Calculated properties

According to DFT-HSE06, Cs2KNaOAt2 (space group Immm) has a Debye temperature from elastic constants of 94.90 K.
According to DFT-PBEsol, Sc2ZnSnO6 (space group R3) has a Debye temperature from elastic constants of 513.8 K.
According to DFT-PBEsol, Ba2Mg2As2O (space group P63/mmc) has a Debye temperature from elastic constants of 291.5 K.
At the DFT-PBEsol level, Na2CaSnBr6 (space group R3) shows a Debye temperature from elastic constants of 150.9 K.
According to DFT-PBEsol, HfNbFe (space group Imma) has a Debye temperature from elastic constants of 318.4 K.
According to DFT-PBEsol, In2Al2NSb3 (space group P-4m2) has a Debye temperature from elastic constants of 225.5 K.
At the PET-OMAD-S+D3(BJ) (machine-learned potential) level, In3Ga3P5Bi (space group Cm) shows a Debye temperature from elastic constants of 263.7 K.
According to DFT-PBEsol, GaAl4N5 (space group I4/m) has a Debye temperature from elastic constants of 1052 K.
According to DFT-PBEsol, Ta3NbCo2 (space group Fmm2) has a Debye temperature from elastic constants of 327.8 K.
According to DFT-HSE06, CdB2GeO6 (space group R-3) has a Debye temperature from elastic constants of 590.4 K.
According to DFT-PBEsol, Ba4BiAs3O10 (space group P1) has a Debye temperature from elastic constants of 235.4 K.
At the DFT-PBEsol level, CsRbWF6 (space group P3m1) shows a Debye temperature from elastic constants of 174.9 K.